Simulation summary

With PBEsol, we obtain for polar o-phase Hf$_{0.5}$Zr$_{0.5}$O$_{2}$ (Pca2_1) doped with Sc on 6.25% of cation sites, with 1.56% of the O sites vacant for charge compensation and a further 3.12% vacant uncompensated (zero external stress, one Hf$_{15}$Zr$_{15}$Sc$_{2}$O$_{61}$ SQS supercell, one domain, index 1 for the long axis and 3 for the polar axis, pointing along P relative to fluorite) (remark: not checked against measurements) a piezoelectric constant e33 of -1.59 C/m², a piezoelectric constant e31 of -1.24 C/m², a piezoelectric constant e32 of -1.43 C/m², a piezoelectric constant e15 of -0.19 C/m² and a piezoelectric constant e24 of 0.67 C/m².

With optB88-vdW//r²SCAN+rVV10, we obtain for the reaction [C4H9O3P]H* + Hf(NMe2)4 → [C4H9O3P]Hf(NMe2)3* + HNMe2 (Hf(NMe2)4 = tetrakis(dimethylamido)hafnium) at a full inhibitor layer of butylphosphonic acid (bound by BuPO3H2 + OH* → PC4H10O3* + H2O; 5.4 per nm²) on a-Al$_{2}$O$_{3}$ (7.2 OH/nm²) (1.11 nm² surface unit cell) (remark: not checked against measurements; one patch of a glass that a learned potential made; the reference layer relaxed to a lower form; the slab has a lower form; the top may be a constrained point on the way into the layer) a transition-state energy (relative to the separated reactants) of -0.03 eV.

With HSE06 ΔSCF on r²SCAN+rVV10 geometries, we obtain for a Hf atom (in C4H11HfO3; bonded to 3 O, and to 2 O of the surface) of the adsorbed product of the step O-Hf(OEt)3* + H2O → O-Hf(OH)(OEt)2* + EtOH (earlier: Hf(OEt)4 monomer binds at O-H and loses OEt as EtOH) on silanol-terminated SiO$_{2}$ (α-cristobalite, (101) face) with 4.9 single ≡Si–OH sites per nm² (adsorbed at a surface density of 0.61 × 10¹⁴ per cm²) (remark: its lab check passed, but had no case like this; its calibration, in a metal, may not carry over; the product may have lower forms; less sure for a transition metal in a compound) a core-level Hf 4f7/2 binding energy (from the vacuum level of the adsorbate-free surface, calibrated to one measured line) of 22.29 eV.

With r²SCAN-D4//ωB97X-D3(BJ), we obtain for the reaction SiClBr$_{3}$(g) + e⁻ → SiBr$_{3}$⁻(g) + Cl(g) (remark: not checked against measurements) a thermochemical threshold energy at 0 K of 1.45 eV.

With rev-vdW-DF2//r²SCAN+rVV10, we obtain for the reaction PH3(g) → PH2* + H* (dissociative adsorption) at the two atoms of one dimer (bare Si and bare Si) on adsorbate-free Si$_{0.25}$Ge$_{0.75}$(001)-(2×1) with its in-plane lattice constrained to that of Si (−3.0%) (surface cell area 2.36 nm²) (remark: r2SCAN+rVV10 missed its lab check on barriers; one random arrangement of the alloy) an activation barrier (from the adsorbed state) of 0.71 eV, a transition-state energy (relative to the separated reactants) of -0.30 eV and a reverse barrier of 1.69 eV.

Calculations on the Y-Ru-Ga compound YRuGa$_{3}$ [#221] (DFT-r2SCAN optimised crystal structure) with PBEsol yield a ballistic conductance per area (across the (001) plane) of 0.376 ×10¹⁵ S/m², a ballistic conductance per area (across the (110) plane) of 0.355 ×10¹⁵ S/m² and a ballistic conductance per area (across the (111) plane) of 0.355 ×10¹⁵ S/m².

Calculations on an In atom (neighbours O at 2.08, 2.09, 2.12, 2.14, 2.26 and 2.27 Å; nearest metal In at 3.13 Å; 2.58 Å from the defect) at interstitial H (charge +1; as a hydroxyl; nearest metals In at 2.4 Å, In at 2.6 Å, In at 2.8 Å, In at 2.9 Å and In at 3.4 Å) in amorphous 3:1:2 indium-gallium-zinc oxide with r2SCAN (remark: not checked against measurements; a learned potential made the glass; without the cell's charged background, about 0.2 eV higher per unit of positive charge; with the core hole its sign may differ) yield an initial-state In 1s binding-energy shift (relative to its element's mean in the defect-free film) of -0.43 eV and an initial-state In 1s binding-energy shift (relative to the same atom without the defect) of -0.23 eV.

With transition-state theory on rev-vdW-DF2//r²SCAN+rVV10, we obtain for trichloro(cyclopentadienyl)hafnium adsorbed on amorphous WO$_{3}$ slab with a surface OH density of 4.1 per nm², modeling the native oxide on tungsten (1.46 nm² surface unit cell) (remark: not checked against measurements; one patch of a glass that a learned potential made) a Arrhenius activation energy of molecular desorption (250 °C) of 0.89 eV, a log10 of the rate constant of molecular desorption in s⁻¹ (150 °C) of 7.5, a log10 of the rate constant of molecular desorption in s⁻¹ (250 °C) of 9.6, a log10 of the rate constant of molecular desorption in s⁻¹ (350 °C) of 11.0 and a log10 of the rate constant of molecular desorption in s⁻¹ (450 °C) of 11.9.

Calculations on a Ga dopant on a Ni site in nickel monosilicide [#62] with PBEsol + defect scattering theory (remark: not checked against measurements) yield a residual resistivity in the dilute limit (averaged over directions) of 10.7 μΩ cm per at.%.

With HSE06 on r²SCAN geometries, we obtain for an O atom (neighbours Ga at 1.83 Å (which has 4 O), Zn at 1.95 Å (4 O), Zn at 2.11 Å (5 O); 2.41 Å from the defect) with the most spin in its sphere at interstitial H (charge 0; as H on metal; nearest metals Zn at 1.7 Å, Zn at 1.8 Å, Ga at 3.1 Å, Ga at 3.2 Å and Zn at 3.7 Å) in amorphous 1:1:4 indium-gallium-zinc oxide (remark: a learned potential made the glass; the structure isn't a minimum in HSE06; this form is never the stable one in HSE06) an isotropic ¹⁷O hyperfine coupling of -33.0 MHz, a principal ¹⁷O hyperfine value (smallest in size) of 7.0 MHz, a principal ¹⁷O hyperfine value (middle in size) of 8.0 MHz and a principal ¹⁷O hyperfine value (largest in size) of -113 MHz.

Calculations on Sn on In's site in ZnInGaO4 [R3m] (ordered model, charge +1, no free-carrier scattering, averaged over directions) with HSE06 (partly with r²SCAN force constants) + T-matrix and Boltzmann transport (remark: the same calculation in r2SCAN missed its lab check on dopants that give free carriers; the defect's scattering is probably a little low; the real, disordered material conducts heat much less well) yield a threshold defect concentration (lowering the lattice thermal conductivity at 300 K by 10%) of 4.8e+20 cm⁻³.

Calculations on perovskite-structured BaTiO$_{3}$ (single-domain P4mm film, (001) orientation, biaxial strain of -3%, a ≤ b in pseudocubic notation, fixed cell at 0 K) with LDA (remark: the same calculation in r2SCAN+rVV10 missed its lab check; the cell is polar, so this may be a frozen ferroelectric's response; r2SCAN+rVV10 missed a lab check of how strain shifts anatase's soft mode) yield a polarization induced by 1 MV/cm (normal to the film, in the softer sense) of 1.86 μC/cm² and an energy density stored at 1 MV/cm (normal to the film, in the softer sense) of 0.92 J/cm³.

With r2SCAN, we obtain for a Ga dopant on a Ti site in C54-titanium disilicide (remark: not checked against measurements) a lowest principal value of the elastic dipole (positive if it expands the crystal) of -1.0 eV, a middle principal value of the elastic dipole (positive if it expands the crystal) of 3.7 eV and a highest principal value of the elastic dipole (positive if it expands the crystal) of 6.7 eV.

Calculations on a pair made of a N vacancy and a Si vacancy in β-trisilicon tetranitride (at the N site with 3 Si neighbors (average distance 1.74 Å), spin moment 0 μB in the -1 charge state and 1 μB in the -2 charge state, with the -2 charge state in a metastable structure) with r2SCAN (remark: one charge is never the lowest (negative U); one vibration describes it poorly; the carrier changes its orbital on the way; from an extrapolated curve; such barriers missed their lab check, and real ones can be far lower) yield a classical capture barrier from the configuration-coordinate curves (electron capture at charge -1) of 0.00 eV, a Marcus capture barrier (electron capture at charge -1) of 0.08 eV, a classical capture barrier from the configuration-coordinate curves (hole capture at charge -2) of 0.02 eV and a Marcus capture barrier (hole capture at charge -2) of 0.04 eV.

With ωB97M-V/C-PCM//B3LYP-D4, we obtain for the Si-N cleavage reaction in silicon nitride wet etching by aqueous OH⁻ (model cluster Si(OH)$_{3}$-NHSiF$_{3}$) (1 M etchant, 3 more waters treated explicitly, associative channel) (remark: this method missed its lab check; the change with temperature is unreliable; a lower path may exist; ωB97M-V's Si-N barriers are far below those from measured etch rates) a log10 of the Eyring rate per bond in s⁻¹ (80 °C, 1 mol/L of etchant) of 0.3.

With B3LYP-D4/C-PCM with 12 explicit outer waters, we obtain for [TiO(C$_{2}$H$_{5}$NO$_{2}$)(H$_{2}$O)$_{4}$]²⁺ in aqueous solution (octahedral, singlet, ligand bound by 1 carboxyl O, protonated at amine N; ligand, in any protonation state: glycinate) a mean bond length from Ti to the ligand's carboxyl O of 1.969 Å, a mean bond length from Ti to oxo of 1.637 Å, a mean bond length from Ti to water of 2.192 Å, a number of hydrogen bonds donated to the outer waters of 9 and a number of hydrogen bonds accepted from the outer waters of 3.

Calculations on SrZn2 [Imma] (r2SCAN structure, axes a < c < b) with LAK + Boltzmann transport with a constant mean free path (remark: the same calculation in r2SCAN missed its lab check; a component's sign depends on the scattering that is assumed) yield an ordinary weak-field Hall coefficient at 295 K (negative if electron-like) (field along a) of -2.66 ×10⁻¹⁰ m³/C, an ordinary weak-field Hall coefficient at 295 K (negative if electron-like) (field along b) of -0.753 ×10⁻¹⁰ m³/C, an ordinary weak-field Hall coefficient at 295 K (negative if electron-like) (field along c) of 3.26 ×10⁻¹⁰ m³/C and an ordinary weak-field Hall coefficient at 295 K (negative if electron-like) (averaged over directions) of -0.052 ×10⁻¹⁰ m³/C.

With rev-vdW-DF2//r²SCAN+rVV10, we obtain for the etch step *In + *PH2 + HF(g) → *In-F + PH3(g) (HF turning PH2 into PH3; once the site has reacted with 1 HF) on InP(100)-(2×2), ending in P dimers with one H each (surface unit cell of 1.39 nm²) (remark: not checked against measurements; a better way to the gas may need less; a spin crossing wasn't calculated) an overall barrier (largest rise from any state to a later one, desorption included) of 2.25 eV.

Calculations on an I dopant on a Ge site in Ge1 Si3 [#115] (atomically ordered alloy, growth limit most favourable to defect formation, iodine and germanium chemical potentials of -1.06 and 0 eV, respectively, measured from the elements) with r²SCAN with HSE06 band edges (remark: not checked against measurements) yield a formation energy with Fermi level at valence band top (charge +2) of 4.00 eV, a formation energy with Fermi level at valence band top (charge +1) of 4.26 eV, a formation energy with Fermi level at valence band top (charge 0) of 5.07 eV, a formation energy with Fermi level at valence band top (charge -1) of 6.22 eV and a formation energy with Fermi level in mid gap of 4.72 eV.

With RPBE//PBE0-D3(BJ), we obtain for the gas-phase reaction Al(acac)(CH3)2 → Al(CH3C(O)CHC(CH2)O)(CH3) + CH4 (acac: acetylacetonate) (remark: the same calculation in ωB97M-V missed its lab check on main-group barriers) an activation enthalpy at 298 K (one step) of 216.3 kJ/mol.

Calculations on IrF$_{2}$ on N-precovered Ir(211) (3.7 N/nm²) (1.09 nm² surface supercell) with rev-vdW-DF2 (remark: an adsorbed state may be short-lived) yield a shortest bond from adsorbate Ir to surface Ir of 2.54 Å, a shortest bond from adsorbate F to surface Ir of 2.19 Å and a longest Ir-F bond length within the adsorbate of 2.10 Å.

Calculations on SiMe2(NMe2)2 adsorbed on Si0.5Ge0.5(100), with OH on each dimer's Si and H on its Ge, on alternate sides of the row (adsorbed as the whole molecule, 0.82 per square nanometre) with rev-vdW-DF2//r²SCAN+rVV10 (remark: not checked against measurements; one random arrangement of the alloy) yield an adsorption energy (negative if bound) of -0.87 eV.

Calculations on a SrRuO$_{3}$/t-PbTiO$_{3}$ (P4mm)/SrRuO$_{3}$ (001) junction with RuO$_{2}$-terminated electrodes at zero bias (short circuit) (17 cation planes thick, ending in PbO, cubic perovskite SrRuO3 strained to fit the film, abrupt single-domain model, with Sr in place of all the outermost cations at its top interface, polarized toward the top interface, planes counted from the interface that the polarization points away from) with r²SCAN+rVV10 (remark: not checked against measurements) yield a density of states at the Fermi level in cation plane 13 of 0.00024 per eV per cation, a density of states at the Fermi level in cation plane 14 of 0.032 per eV per cation, a density of states at the Fermi level in cation plane 15 of 0.0021 per eV per cation, a density of states at the Fermi level in cation plane 16 of 0.051 per eV per cation and a density of states at the Fermi level in cation plane 17 of 0.062 per eV per cation.

With LC-ωPBE-D3(BJ)/SMD//B3LYP-D4 with no outer waters, we obtain for the aqueous conversion of [Mn(C2H7NO)(H2O)4]²⁺ (octahedral, sextet, ligand bound by 1 alcohol OH and 1 amine N, protonated at coordinated alcohol O) to [Mn(C2H7NO)(H2O)5]²⁺ (octahedral, sextet, ligand bound by 1 amine N, protonated at alcohol O) (balanced by liquid water; ligand, in any protonation state: ethanolamine) (remark: not checked against measurements) a standard Gibbs energy change at 25 °C of 20.6 kJ/mol.